Within DFT (PBEsol), MgCrMoO6 (Cm, monoclinic) is found to have a density of states within about 0.2 eV of the Fermi level of 0.336 states/eV per atom, a spin polarisation near the Fermi level of 83.54 % and a largest spin moment on one atom of 1.495 μB. Nb5Se4 (I4/m) (on the lattice of Hf5Se4) was studied in r2SCAN meta-GGA, where its density of states within about 0.2 eV of the Fermi level equals 0.526 states/eV per atom, its shear modulus (Hill average) equals 44.01 GPa, its Young's modulus (Hill average) equals 100.7 GPa, its elastic constant C11 equals 93.37 GPa, its elastic constant C12 equals 36.13 GPa and its elastic constant C13 equals 12.57 GPa. Ag5Au2 (C2/m, monoclinic) (-2% biaxial strain in the (100) plane) was studied in DFT (PBEsol), where its density of states within about 0.2 eV of the Fermi level equals 0.262 states/eV per atom, its energy relative to the unstrained cell equals 6.624 meV/atom and its mean in-plane stress, positive in tension equals -3.053 GPa. Within r2SCAN meta-GGA, SrNiSn2Ge (I4mm) is found to have a density of states within about 0.2 eV of the Fermi level of 0.291 states/eV per atom, a shear modulus (Hill average) of 36.46 GPa, a Young's modulus (Hill average) of 93.17 GPa, an elastic constant C11 of 114.3 GPa, an elastic constant C12 of 45.43 GPa and an elastic constant C13 of 47.14 GPa. LaPdCuZn (R3m, rhombohedral) (-0.5% biaxial strain in the (0001) plane) was studied in HSE06 hybrid DFT, where its density of states within about 0.2 eV of the Fermi level equals 0.472 states/eV per atom, its mean Fermi velocity equals 5.961 10⁵ m/s, its energy relative to the unstrained cell equals 0.561 meV/atom and its mean in-plane stress, positive in tension equals -0.762 GPa. NbCo6Mo (P4/mmm, tetragonal) was studied in DFT-LDA, where its density of states within about 0.2 eV of the Fermi level equals 1.193 states/eV per atom, its spin polarisation near the Fermi level equals -5.63 % and its largest spin moment on one atom equals 0.745 μB. Within DFT (PBEsol), Ag2Sb2SeS5 (Cm) (at 3 GPa) is found to have a density of states within about 0.2 eV of the Fermi level of 0.487 states/eV per atom. Ta2W3Ru4 (P-3m1) was studied in r2SCAN meta-GGA, where its density of states within about 0.2 eV of the Fermi level equals 0.995 states/eV per atom. Within OFR2, ZrTa3Ga2 (Fmm2) is found to have a density of states within about 0.2 eV of the Fermi level of 0.506 states/eV per atom. Within HSE12s, Ti2Ru7 (Fmmm, orthorhombic) is found to have a density of states within about 0.2 eV of the Fermi level of 0.798 states/eV per atom. Within DFT (PBEsol), Ni3Al2 (P4/mbm, tetragonal) (at 6 GPa) is found to have a density of states within about 0.2 eV of the Fermi level of 0.540 states/eV per atom. fluorite-type NiSi2 was studied in rSCAN, where its density of states within about 0.2 eV of the Fermi level equals 0.271 states/eV per atom and its mean Fermi velocity equals 7.202 10⁵ m/s. B2 CoGa (+0.75% biaxial strain in the (111) plane) was studied in r2SCAN+rVV10, where its density of states within about 0.2 eV of the Fermi level equals 0.622 states/eV per atom, its mean Fermi velocity equals 2.626 10⁵ m/s, its energy relative to the unstrained cell equals 1.665 meV/atom and its mean in-plane stress, positive in tension equals 3.045 GPa. YPdGeSi (Cmcm, orthorhombic) (+1.5% biaxial strain in the (010) plane) was studied in WC, where its density of states within about 0.2 eV of the Fermi level equals 0.326 states/eV per atom. HfNi2Al5 (I4/mmm, tetragonal) (-3% biaxial strain in the (001) plane) was studied in optB88-vdW, where its density of states within about 0.2 eV of the Fermi level equals 0.277 states/eV per atom, its energy relative to the unstrained cell equals 19.60 meV/atom and its mean in-plane stress, positive in tension equals -7.635 GPa. W2GaC (R-3m, rhombohedral) (on the lattice of Nb2GaC) was studied in MS2, where its density of states within about 0.2 eV of the Fermi level equals 0.919 states/eV per atom and its mean Fermi velocity equals 3.900 10⁵ m/s.